DFT results

When an adsorbed Pt monomer on Cu(111) stretched biaxially by 1.5% is calculated with r2SCAN+rVV10, the adatom–Cu bond length (shortest) at the most stable site is 2.40 Å, the vertical adatom height in the most favourable adsorption site, referenced to the clean surface's outermost atom is 1.81 Å, the q_Bader at the most stable adsorption site is -0.50 e, the magnitude of the adatom's Hirshfeld magnetic moment (spin only) at the lowest-energy site is 0.00 μB and the relative energy of the hcp site with respect to the fcc site is 0.056 eV.